First-principles data

compound	symmetry	system	functional	remark	result
isolated Ne⁰–W⁰ atom pair	-	lowest unrestricted SCF solution located	scalar-relativistic r²SCAN	-	N$_α$ − N$_β$ at R = 0.25 Å 2; N$_α$ − N$_β$ at R = 0.3 Å 2; N$_α$ − N$_β$ at R = 0.35 Å 2; N$_α$ − N$_β$ at R = 0.4 Å 2; N$_α$ − N$_β$ at R = 0.45 Å 2; N$_α$ − N$_β$ at R = 0.5 Å 2
quartz (silicon(IV) oxide)	P3$_2$21, no. 154	N-for-O substitution, lowest-energy configuration for each charge state	DFT (r2SCAN)	not checked against measurements	V$_{rel}$ (q = +1, E$_F$ = VBM) 3.5 Å^3; V$_{rel}$ (q = +1, E$_F$ = CBM) 18.4 Å^3
TaSi2	P6222	Na migration by the vacancy mechanism, on Si's site, paired with a vacancy of Si, rich limits set by the pure elements or spontaneous vacancies, ignoring other compounds	DFT (r2SCAN)	this method missed its lab check; diffusion in real samples may be far faster	Ta-rich activation energy for diffusion via equilibrium vacancies 2.26 eV; Si-rich activation energy for diffusion via equilibrium vacancies 2.95 eV
(OH + H)/Si(100)-(2×1) (one pair per dimer, all OH on one side of the row)	-	reacted acetylacetone (enol) (inserted into a surface Si-Si bond), adsorption density 0.85 nm⁻²	r²SCAN on r²SCAN+rVV10 geometries	other products may be lower	vacuum level (VL) shift due to the adsorbate, referenced to the adsorbate-free surface -0.11 eV
Si$_{32}$C$_{16}$O$_{48}$H$_{32}$ supercell representing OSG (SiCOH) with one CH$_2$ bridge per three oxygen bridges	-	one HF molecule, single-cell bottleneck in a ring containing 9 silicon, 1 carbon and 8 oxygen atoms, center-to-nearest-atom distance 2.17 Å in the pristine glass, closest approach 1.57 Å between H and O	rev-vdW-DF2 on r²SCAN+rVV10 geometries	not checked against measurements; the glass is a bond-switching model	activation energy of permeability (peak of the lowest-barrier path across the glass, gas-phase reference) 0.10 eV; percolation barrier for diffusion through the glass, measured from the deepest site 0.57 eV
atomic S adsorbed on Si0.5Ge0.5(100)-(2×1), with one H on each dimer atom	-	0.82/nm² coverage	r²SCAN+rVV10	not checked against measurements; one random arrangement of the alloy; a bond of the surface opens	adsorption energy (negative if bound) -4.30 eV
zinc blende GaN with Ca on 16.7% of the cation sites and Ta on 8.33% of the cation sites	-	stress-free, one quasi-random Ga36Ca8Ta4N48 cell	r²SCAN+rVV10	not checked against measurements	energy above the wurtzite phase 89.3 meV per formula unit
isolated Sb⁰–Xe⁰ atom pair	-	state: lowest found, energy reference: free atoms	scalar-relativistic ωB97M-V	not checked against measurements	potential energy of interaction with the atoms 3.75 Å apart 0.040 eV; potential energy of interaction with the atoms 4 Å apart 0.000 eV
SiH2(NMe2)2 adsorbed on amorphous Al2O3 with 7.2 OH per nm²	-	non-dissociative adsorption, θ = 0.90 nm⁻²	HSE06-D3//r²SCAN+rVV10	not checked against measurements; one small patch, and a learned potential made the glass; the surface is metastable, as it has a lower form	adsorption energy (negative if bound) -1.40 eV
MgO (magnesium monoxide)	-	P-for-Mg substitution, q = +3, n$_{def}$ = 1 × 10²⁰ cm⁻³, no scattering by free carriers	HSE06 (partly with r²SCAN force constants) + T-matrix and Boltzmann transport	the same calculation in r2SCAN missed its lab check on dopants that give free carriers; the defect's scattering is probably a little low	mean defect-induced phonon scattering rate at 2 THz 0.95 ns⁻¹; mean defect-induced phonon scattering rate at 3 THz 4.1 ns⁻¹; mean defect-induced phonon scattering rate at 4 THz 13 ns⁻¹; mean defect-induced phonon scattering rate at 6 THz 140 ns⁻¹; mean defect-induced phonon scattering rate at 8 THz 130 ns⁻¹; mean defect-induced phonon scattering rate at 12 THz 200 ns⁻¹
diffusion of the Sc self-interstitial along the coincidence interface of Al3Sc(111) with N-terminated TiN(111)	-	1:4 heterointerface supercell, azimuthal angle 0°, misfit strain of -3.4% and -3.4% accommodated in TiN	RPBE	the same calculation in r2SCAN missed its lab check; an idealized interface; the defect's lowest form includes an antisite, and might come apart	segregation energy referenced to the identical defect in bulk Al$_3$Sc (negative values favor segregation) -1.85 eV
B-O bond-breaking reaction of water with the borosilicate glass model B(OH)$_2$-OSi(OH)$_3$ in aqueous solution (aided by H$_3$PO$_4$)	-	extra explicit waters: 3, etchant: 1 M, mechanism: associative	r²SCAN-D4/SMD//B3LYP-D4	this method missed its lab check; the change with temperature is unreliable	common logarithm of the transition-state theory (TST) rate per bond per second in 1 molar etchant at 80 °C 4.1; common logarithm of the transition-state theory (TST) rate per bond per second in 1 molar etchant at 160 °C 3.7